Compound, System, Theory, Remark, Energy above the polar Pca2_1 film [meV per formula unit]
monoclinic (P21/c) HfO2 with Sc on 6.25% of the cation sites and compensating vacancies on 1.56% of the O sites, "clamped to the polar phase's (001) plane at -1% biaxial strain, in its own lowest orientation, one quasi-random Hf30Sc2O63 cell", r²SCAN+rVV10, not checked against measurements, -35.7
"antipolar orthorhombic (Pbca) HfO2 doped with 3.12 cat.% Be, charge-compensated by oxygen vacancies on 1.56% of the O sites", "epitaxial constraint: polar phase (001), biaxial strain 0%, orientation of lowest energy for this phase, 1 SQS, Hf31BeO63", LDA, not checked against measurements, -12.5
tetragonal (P42/nmc) HfO2 with In on 6.25% of the cation sites and compensating vacancies on 1.56% of the O sites, "clamped to the polar phase's (111) plane at 0% biaxial strain, in its own lowest orientation, one quasi-random Hf30In2O63 cell", r2SCAN, "the same calculation in r2SCAN+rVV10 missed its lab check; the tetragonal cell is distorted, and is tetragonal only on average", 50.3
"antipolar orthorhombic (Pbca) HfO2 doped with 12.5 cat.% Sc, charge-compensated by oxygen vacancies on 3.12% of the O sites", "epitaxial constraint: polar phase (001), biaxial strain -2%, orientation of lowest energy for this phase, 1 SQS, Hf28Sc4O62", HSE06 on r²SCAN+rVV10 geometries, not checked against measurements, -46.7
polar orthorhombic (Pca21) ZrO2 with La on 6.25% of the cation sites and Ta on 6.25% of the cation sites, "epitaxial constraint: polar phase (001), biaxial strain -2%, orientation of lowest energy for this phase, 1 SQS, Zr28La2Ta2O64", HSE06 on r²SCAN+rVV10 geometries, not checked against measurements, -20.2
Sn-doped antipolar orthorhombic Pbca HfO2 with 6.25% of the cation sites occupied by Sn, "epitaxial constraint: polar phase (111), biaxial strain -2%, orientation of lowest energy for this phase, 1 SQS, Hf30Sn2O64", r2SCAN, not checked against measurements, -24.2
"Sr-doped m-HfO2 (P21/c), 6.25 cat% Sr, with 3.12% compensating O vacancies", "epitaxial constraint: polar phase (001), biaxial strain -2%, orientation of lowest energy for this phase, 1 SQS, Hf30Sr2O62", LDA, not checked against measurements, 7.0
tetragonal (P42/nmc) HfO2 with La on 6.25% of the cation sites and compensating vacancies on 1.56% of the O sites, "clamped to the polar phase's (001) plane at -3% biaxial strain, in its own lowest orientation, one quasi-random Hf30La2O63 cell", r2SCAN, "the same calculation in r2SCAN+rVV10 missed its lab check; the tetragonal cell is distorted, and is tetragonal only on average", 33.8